Within LAK on r²SCAN geometries, a Ga atom (bonded to 5 O; 3.75 Å from the defect) at an O vacancy (charge 0; the missing O was bonded to 2 In and 2 Ga; nearest metals Ga at 1.3 Å, In at 1.9 Å, In at 2.2 Å, Ga at 2.6 Å and Ga at 3.6 Å) in amorphous In-Ga oxide (In:Ga = 1:1) (remark: such values missed their lab check; a learned potential made the glass) is found to have a C_Q(⁷¹Ga) of -16.4 MHz.